First-principles data

ordered Ga0.5Sc0.5N (space group P-4m2) was studied in DFT (PBE), where its a equals 3.345 angstrom and its unit cell dimension c equals 4.717 angstrom.